Calculated properties

Crystal, Symmetry, System, Theory, Remark, Result
monoclinic zirconium(IV) oxide, "P2_1/c, No. 14", "Ge_Zr defect, charge state 0", DFT-r2SCAN, "such values missed their lab check, which had only other elements", "initial-state Zr 3d BE shift vs. pristine bulk (one atom, 3.7 Å from defect center) -0.19 eV; initial-state Zr 3d BE shift vs. pristine bulk (one atom, 3.8 Å from defect center) 0.25 eV"
HfZrO4, Pc, "Si on Hf's site next to interstitial O, polar orthorhombic phase, Hf and Zr in alternate (001) planes, charge -2, on the O site with 2 Hf at 2.04 to 2.13 Å and 1 Zr at 2.17 Å and the O site with 2 Zr at 2.03 to 2.16 Å and 1 Hf at 2.13 Å", DFT-r2SCAN, "such values missed their lab check, which had only other elements", "initial-state Zr 3d BE shift vs. pristine bulk (one atom, 2.5 Å from defect center) -0.48 eV; initial-state Zr 3d BE shift vs. pristine bulk (one atom, 3.1 Å from defect center) -0.14 eV; initial-state ΔE_B(Zr 3d), defective minus perfect crystal, for a single atom 3.5 Å from the defect centre (lower signed value of 2 site types there) -0.39 eV; initial-state Zr 3d core-level binding energy shift relative to the pristine crystal for an atom 3.5 Å from the defect center (higher value of 2 inequivalent site types at that distance) -0.17 eV; initial-state Zr 3d BE shift vs. pristine bulk (one atom, 5.0 Å from defect center) -0.49 eV"